Computed values

r²SCAN run on TaSn3O8 in #71 finished: modulus of rigidity = 98 GPa, E = 249 GPa
r2SCAN+rVV10 run on Cs6RbNaPb8 in Pa-3 finished: modulus of rigidity = 5 GPa, E = 12 GPa